First-principles data

Q: What does GAM give for CaS$_{3}$Si (space group Pm-3m, #221)?
A: The bulk modulus B is 71 GPa.

Q: What does r2SCAN give for BaLu$_{2}$O$_{4}$ (space group Fd-3m, #227)?
A: The formation energy is -3.6 eV per atom.

Q: What does PBEsol give for AsW (space group Pnma, #62) (+3% biaxial strain in the (001) plane)?
A: The density of states within about 0.2 eV of the Fermi energy is 0.459 states/eV per atom, the energy difference ΔE with respect to the unstrained lattice is 20.34 meV per atom and the average of the two in-plane principal stresses (tension taken as positive) is 6.369 GPa.

Q: What does PBEsol give for AgAlCuNi (space group Pmmm, #47)?
A: The atomic volume is 13 Å^3/atom.

Task: estimate the PBEsol result for AgAu$_{2}$Pd$_{4}$ (space group C2/m, #12).
Answer: formation energy -0.1 eV per atom

Task: estimate the SevenNet-l3i5 (machine-learned potential) result for CdSnGeO5 (space group C2/c) (remark: without LO-TO splitting).
Answer: top zone-centre optical mode 776 cm-1

Q: What does LDA give for Cu2TlBSe4 (space group Ama2)?
A: The calculated bandgap energy is 0.0 eV.

Task: estimate the v2-sregTM result for Lu$_{2}$S$_{2}$Te (space group Immm, #71) (on the lattice of In2S2Te).
Answer: calculated E$_{g}$^dir 1.914 eV

Task: estimate the optPBE-vdW result for FeGaMn$_{4}$ (space group C2/m, #12) (remark: doubtful: it includes the strain energy of another functional's geometry).
Answer: formation energy 0.0 eV per atom

Q: What does PET-OMAD-S+D3(BJ) (machine-learned potential) give for Br$_{2}$GeLu$_{2}$ (space group P-3m1, #164) (remark: without LO-TO splitting)?
A: The top zone-centre optical mode is 218 cm-1.

Q: What does HSE06 give for K2LiGaF6 (space group Fm-3m) (at 2.5 GPa)?
A: The calculated bandgap energy is 9.1 eV.

Task: estimate the LDA result for MgRh$_{4}$TiZn$_{2}$ (space group P4/mmm, #123) (+1.2% shear strain between [100] and [001]).
Answer: density of states within about 0.2 eV of the Fermi energy 0.383 states/eV per atom

Task: estimate the r2SCAN result for TaRh2 (space group Immm) (on the lattice of TaPd2).
Answer: average nearest-neighbor distance ⟨d$_{NN}$⟩ 2.772 Å and mean distance between the rhodium site and the 12 closest atoms 2.804 Å

Task: estimate the HISS result for Ge$_{3}$Rb$_{2}$Te$_{5}$ (space group C2/m, #12).
Answer: calculated bandgap energy 0.4 eV

Task: estimate the MACE-MPA-0+D3(BJ) (machine-learned potential) result for C$_{4}$H$_{9}$PO$_{4}$S (space group Pc, #7).
Answer: atomic volume 11 Å^3/atom

Task: estimate the PBEsol result for AsHgSeTl (space group R3m, #160).
Answer: calculated bandgap energy 0.0 eV

Task: estimate the PBEsol result for Cd$_{2}$Hg$_{2}$MgSe$_{5}$ (space group I-4m2, #119) (-0.8% biaxial strain in the (001) plane).
Answer: atomic volume 28 Å^3/atom

Task: estimate the LDA result for InS$_{2}$Sb (space group C2/m, #12).
Answer: atomic volume 26 Å^3/atom

Q: What does r2SCAN give for Al$_{3}$Ca$_{3}$O$_{14}$Sn$_{2}$V (space group P321, #150)?
A: The atomic volume is 12 Å^3/atom.

Q: What does PBEsol give for Be$_{2}$S$_{4}$TeZn$_{3}$ (space group R3m, #160)?
A: The formation energy is -0.7 eV per atom.

Task: estimate the r2SCAN result for F$_{6}$InZn (space group R-3, #148) (+2.4% uniaxial strain along [0001]).
Answer: average strain perpendicular to the loading direction -1.471 %

Q: What does PET-OMat-S (machine-learned potential) give for AsCCo$_{2}$Cr$_{4}$ (space group P-3m1, #164)?
A: The elastic tensor component C$_{44}$ is 70.55 GPa, the Hill-averaged Poisson ratio is 0.364, the longitudinal wave speed c$_{L}$ in a polycrystal is 5.979 km s⁻¹, the speed of sound (shear waves, polycrystal) is 2.761 km s⁻¹ and the Θ$_{D}$ (elastic) is 413.2 K.

Task: estimate the rVV10 result for SSe$_{6}$TeZr$_{4}$ (space group P3m1, #156).
Answer: bulk modulus B 35 GPa

Task: estimate the OFR2 result for AgCO3 (space group R-3c) (+1% biaxial strain in the (0001) plane).
Answer: density of states within about 0.2 eV of the Fermi energy 0.492 states/eV per atom, energy difference ΔE with respect to the unstrained lattice 0.738 meV per atom and average of the two in-plane principal stresses (tension taken as positive) 1.208 GPa